Calculated properties

## SrCdO2 (#166)
r²SCAN results
bulk modulus B_0: 116 GPa

## Ti5Re3OsPd (#6)
r²SCAN results
bulk modulus B_0: 227 GPa

## Ca5LuGe3 (#44)
GGA-PBEsol results
bulk modulus B_0: 43 GPa

## Rb6AlSb3 (#11)
r2SCAN+rVV10 results
bulk modulus B_0: 16 GPa

## L12 Cu3Ag (Pm-3m)
r²SCAN results
bulk modulus B_0: 142 GPa

## TlHg3TiTa3O14 (#166)
r2SCAN+rVV10 results
bulk modulus B_0: 180 GPa

## Mn6In2O9 (#162)
r2SCAN+U results
bulk modulus B_0: 138 GPa

## Co8(HPO2Cl)(H2PO2)7Cl8·8H2O (#1)
r2SCAN+U+rVV10 results
bulk modulus B_0: 21 GPa

## Na3V4B10F2 (#166)
r²SCAN results
bulk modulus B_0: 168 GPa

## Ca6FeCr5O24 (#119)
r2SCAN+U results
bulk modulus B_0: 79 GPa

## Sc5Sb2Te2 (#64)
r2SCAN+rVV10 results
bulk modulus B_0: 74 GPa

## orthorhombic LiMgN
r²SCAN results
bulk modulus B_0: 104 GPa